First-principles data

VFe2Be (Fm-3m) | TPSS | density of states within about 0.2 eV of the Fermi level 0.794 states/eV per atom | mean Fermi velocity 2.401 10⁵ m/s | spin polarisation near the Fermi level -72.77 % | largest spin moment on one atom 0.582 μB
rock-salt SnAs (Fm-3m) | PW91 (remark: doubtful) | density of states within about 0.2 eV of the Fermi level 0.349 states/eV per atom
B2 Co1 Fe1 (Amm2) | revPBE | density of states within about 0.2 eV of the Fermi level 0.615 states/eV per atom | mean Fermi velocity 2.074 10⁵ m/s | spin polarisation near the Fermi level -31.56 % | largest spin moment on one atom 1.175 μB
Ti2ZrVSi4 (Pmmm), on the lattice of Ti2TaVSi4 | PBEsol | density of states within about 0.2 eV of the Fermi level 0.532 states/eV per atom
Cd1 Mg2 Sn1 (F-43m) | PBEsol (remark: doubtful) | density of states within about 0.2 eV of the Fermi level 0.421 states/eV per atom
Au (Fm-3m) | TPSS | density of states within about 0.2 eV of the Fermi level 0.283 states/eV per atom | mean Fermi velocity 13.53 10⁵ m/s | Drude plasma energy (mean over directions) 8.902 eV | resistivity times mean free path, ρλ (mean over directions) 8.509 10⁻¹⁶ Ω m²; vs experiment: plasma energy 8.6 eV (Drude model)
Cs1 La1 Si4 (Pmmm) | PBE | density of states within about 0.2 eV of the Fermi level 0.296 states/eV per atom
eta-AuSn4 (Ccce) | LDA | density of states within about 0.2 eV of the Fermi level 0.445 states/eV per atom
Al1 As2 Tl1 (P4/mmm), at 4.5 GPa | revPBE (remark: doubtful) | density of states within about 0.2 eV of the Fermi level 0.379 states/eV per atom
Cu1 O4 Sn3 (P4mm) | PBE+D3(BJ) (remark: not the ground state) | density of states within about 0.2 eV of the Fermi level 0.220 states/eV per atom | spin polarisation near the Fermi level -0.08 % | largest spin moment on one atom 0.449 μB
Bi2 Pt1 (P31m) | PBEsol | density of states within about 0.2 eV of the Fermi level 0.405 states/eV per atom
Ga4 Pd4 Sr1 Zr1 (P4mm) | rev-vdW-DF2 | density of states within about 0.2 eV of the Fermi level 0.574 states/eV per atom
As1 O3 Ru1 (R3m), -0.8% biaxial strain in the (0001) plane | LDA | density of states within about 0.2 eV of the Fermi level 0.614 states/eV per atom | energy relative to the unstrained cell 1.070 meV/atom | mean in-plane stress, positive in tension -1.595 GPa
As1 I1 Ir1, two-dimensional crystal, -3% biaxial strain in its plane | WC | density of states within about 0.2 eV of the Fermi level 0.860 states/eV per atom
Cd2 Pt1 (Fm-3m) | PBEsol | density of states within about 0.2 eV of the Fermi level 0.309 states/eV per atom | mean Fermi velocity 10.52 10⁵ m/s | shear modulus (Hill average) 15.70 GPa | Young's modulus (Hill average) 44.72 GPa | elastic constant C11 118.8 GPa | elastic constant C12 88.05 GPa
N2 Sn1 Zn1 (P-6m2) | LDA (remark: doubtful) | density of states within about 0.2 eV of the Fermi level 0.265 states/eV per atom